Computed values

At the LAK on r2SCAN geometries level, an O atom (bonded to 1 In and 2 Ga; 3.02 Å from the defect) at interstitial H (charge -1; as a hydroxyl; nearest metals Ga at 2.5 Å, Zn at 2.5 Å, Ga at 2.9 Å, Zn at 2.9 Å and Zn at 3.2 Å) in a-InGaZnO4 at a low density of 4.75 g/cm³ (remark: such values missed their lab check; a learned potential made the glass; metals trap two of the electrons, and in HSE06 such forms are almost never as stable as charge +1; includes a lasting rearrangement of the glass) shows a ¹⁷O quadrupolar coupling constant C_Q of 4.93 MHz.

According to HSE06 on r2SCAN geometries, an O atom (bonded to 4 Zn at 1.99 to 2.09 Å) in a-In–Ga–Zn–O with cation ratio In:Ga:Zn = 1:1:4 (defect-free, quenched sample 1) (remark: such values missed their lab check; a learned potential made the glass; the sign means little, as η is near 1) has a ¹⁷O quadrupolar coupling constant C_Q of -2.10 MHz.

According to r²SCAN, an O atom (bonded to 3 In and 1 Ga; to 2 In and 1 Ga without the defect; 2.48 Å from the defect) at interstitial H (charge -1; as H on metal; nearest metals Ga at 1.6 Å, In at 2.5 Å, Ga at 3.0 Å, Ga at 3.2 Å and Ga at 3.5 Å) in indium gallium oxide (amorphous, 1 In per 5 Ga) (remark: such values missed their lab check; a learned potential made the glass; usually not the lowest form at this charge) has a ¹⁷O quadrupolar coupling constant C_Q of 1.49 MHz and an electric-field-gradient (EFG) asymmetry η of 0.70.

According to r²SCAN, an O atom (bonded to 3 In; 3.29 Å from the defect) at an O vacancy (charge +2; the missing O was bonded to 2 In, 1 Ga and 1 Zn; nearest metals Ga at 1.7 Å, Zn at 2.1 Å, In at 2.4 Å, In at 2.5 Å and In at 3.5 Å) in a-In–Ga–Zn–O with cation ratio In:Ga:Zn = 2:3:1 (remark: such values missed their lab check; a learned potential made the glass; includes a lasting rearrangement of the glass) has a ¹⁷O quadrupolar coupling constant C_Q of -4.56 MHz and an electric-field-gradient (EFG) asymmetry η of 0.56.

According to LAK on r2SCAN geometries, an O atom (bonded to 1 In and 3 Zn; 2.77 Å from the defect) at an O vacancy (charge +2; the missing O was bonded to 1 In and 3 Zn; nearest metals Zn at 2.0 Å, Zn at 2.2 Å, Zn at 2.5 Å, In at 2.6 Å and Zn at 3.4 Å) in indium zinc oxide (amorphous, 1 In per 1 Zn) (remark: such values missed their lab check; a learned potential made the glass) has a ¹⁷O quadrupolar coupling constant C_Q of -2.32 MHz.

At the HSE06 on r2SCAN geometries level, an O atom (bonded to 2 In and 1 Zn; 3.42 Å from the defect) at interstitial H (charge -1; as a hydroxyl; nearest metals Zn at 2.4 Å, Ga at 2.9 Å, In at 2.9 Å, In at 2.9 Å and In at 3.0 Å) in a-In–Ga–Zn–O with cation ratio In:Ga:Zn = 2:1:1 (remark: such values missed their lab check; a learned potential made the glass; it may ionize in a larger cell; metals trap two of the electrons, and in HSE06 such forms are almost never as stable as charge +1) shows a ¹⁷O quadrupolar coupling constant C_Q of 2.46 MHz.

At the r²SCAN level, an O atom (bonded to 2 Ga and 1 Zn at 1.85 to 1.96 Å) in a-In–Ga–Zn–O with cation ratio In:Ga:Zn = 1:3:2 (defect-free, quenched sample 3) (remark: such values missed their lab check; a learned potential made the glass) shows a ¹⁷O quadrupolar coupling constant C_Q of 3.84 MHz and an electric-field-gradient (EFG) asymmetry η of 0.34.

At the LAK on r2SCAN geometries level, an O atom (bonded to 3 In and 1 Zn; 2.51 Å from the defect) at an O vacancy holding two H (charge +2; as one H on metal and a hydroxyl; the missing O was bonded to 3 In and 1 Zn; nearest metals Zn at 1.9 Å, In at 2.1 Å, In at 2.2 Å, In at 2.4 Å and In at 3.6 Å) in a-In–Ga–Zn–O with cation ratio In:Ga:Zn = 4:1:1 (remark: such values missed their lab check; a learned potential made the glass) shows a ¹⁷O quadrupolar coupling constant C_Q of 3.26 MHz.

According to HSE06 on r2SCAN geometries, an O atom (bonded to 3 In and 1 Ga at 1.88 to 2.26 Å) in indium gallium oxide (amorphous, 2 In per 1 Ga) (defect-free, quenched sample 2) (remark: such values missed their lab check; a learned potential made the glass) has a ¹⁷O quadrupolar coupling constant C_Q of -2.00 MHz.

According to HSE06 on r2SCAN geometries, an O atom (bonded to 2 In and 2 Zn; 2.42 Å from the defect) at an O vacancy holding two H (charge +2; as one H on metal and a hydroxyl; the missing O was bonded to 1 In and 3 Zn; nearest metals Zn at 1.8 Å, In at 2.0 Å, Zn at 2.4 Å, Zn at 2.4 Å and In at 3.6 Å) in a-In–Ga–Zn–O with cation ratio In:Ga:Zn = 5:1:6 (remark: such values missed their lab check; a learned potential made the glass; includes a lasting rearrangement of the glass) has a ¹⁷O quadrupolar coupling constant C_Q of -3.22 MHz.

According to r²SCAN, an O atom (bonded to 3 In; 3.30 Å from the defect) at interstitial H (charge +1; as a hydroxyl; nearest metals Ga at 2.3 Å, In at 2.6 Å, In at 2.8 Å, In at 3.0 Å and In at 3.0 Å) in amorphous In-Ga oxide (In:Ga = 3:1) (remark: such values missed their lab check; a learned potential made the glass) has a ¹⁷O quadrupolar coupling constant C_Q of 4.39 MHz and an electric-field-gradient (EFG) asymmetry η of 0.58.

At the LAK on r2SCAN geometries level, an O atom (bonded to 1 In, 1 Ga and 1 Zn at 1.80 to 2.08 Å) in a-In–Ga–Zn–O with cation ratio In:Ga:Zn = 1:1:2 (defect-free, quenched sample 2) (remark: such values missed their lab check; a learned potential made the glass) shows a ¹⁷O quadrupolar coupling constant C_Q of 4.69 MHz.

At the r²SCAN level, an O atom (bonded to 2 In and 1 Ga; 2.70 Å from the defect) at interstitial H (charge -1; as H on metal; nearest metals Ga at 1.6 Å, Ga at 2.1 Å, Ga at 3.1 Å, In at 3.2 Å and In at 3.2 Å) in a-In–Ga–Zn–O with cation ratio In:Ga:Zn = 3:1:1 (remark: such values missed their lab check; a learned potential made the glass; usually not the lowest form at this charge) shows a ¹⁷O quadrupolar coupling constant C_Q of 4.76 MHz and an electric-field-gradient (EFG) asymmetry η of 0.39.

At the HSE06 on r2SCAN geometries level, an O atom (bonded to 2 Ga and 1 Zn; 3.27 Å from the defect) at an O vacancy (charge 0; the missing O was bonded to 1 Ga and 2 Zn; nearest metals Zn at 1.4 Å, Ga at 1.5 Å, Zn at 2.2 Å, Ga at 3.2 Å and Ga at 3.5 Å) in gallium zinc oxide (amorphous, 1 Ga per 2 Zn) (remark: such values missed their lab check; a learned potential made the glass; the sign means little, as η is near 1) shows a ¹⁷O quadrupolar coupling constant C_Q of 5.06 MHz.

According to r²SCAN, an O atom (bonded to 2 Ga and 2 Zn; 3.03 Å from the defect) at an O vacancy (charge +2; the missing O was bonded to 1 In, 2 Ga and 1 Zn; nearest metals Ga at 2.4 Å, Zn at 2.5 Å, In at 2.5 Å, Ga at 2.8 Å and Ga at 3.6 Å) in a-In–Ga–Zn–O with cation ratio In:Ga:Zn = 1:2:1 (remark: such values missed their lab check; a learned potential made the glass) has a ¹⁷O quadrupolar coupling constant C_Q of 2.49 MHz and an electric-field-gradient (EFG) asymmetry η of 0.53.

According to LAK on r2SCAN geometries, an O atom (bonded to 3 Ga; 3.73 Å from the defect) at an O vacancy (charge +2; the missing O was bonded to 3 Ga; nearest metals Ga at 1.9 Å, Ga at 2.1 Å, Ga at 2.3 Å, Ga at 3.0 Å and Ga at 3.1 Å) in non-crystalline Ga2O3 (remark: such values missed their lab check; a learned potential made the glass; includes a lasting rearrangement of the glass) has a ¹⁷O quadrupolar coupling constant C_Q of 4.85 MHz.